Calculated properties

thermal Ru ALD recipe on Ru(10-11) with a Ru(C6H6)(CHD) dose, then a dose of O2, then one of H2, doses: 10 Pa for 2 s then 100 Pa for 10 s then 100 Pa for 10 s, with 5 s purges, chd: 1,3-cyclohexadiene | a mean-field microkinetic model on RPBE//rev-vdW-DF2 (worse than guessing on published processes) (remark: this model missed its lab check; the model has no sink for the precursor's carbon, so any that stays limits growth; saturation is unsure, as dense layers rebuild the surface; etching; that may be false, as this functional puts deposition too far uphill; etching may be this functional's error) | net Ru growth per cycle (400 °C): -0.61 atoms/nm²